Computed values

Task: estimate the VASP (PBEsol with hybrid band edges) result for aluminum-doped 4H-SiC with a doping concentration of 10^18.7 cm⁻³, grown at 1600 °C, an anion share of 1 and a hydrogen pressure of 10^0 bar (remark: hydrogen from H2 or its compound with the anion, whichever gives it the lower chemical potential).
Answer: log10 p (cm^-3) 16.39, log₁₀(compensating charge density/cm⁻³) 14.91 and supersaturation Δμ -0.497 eV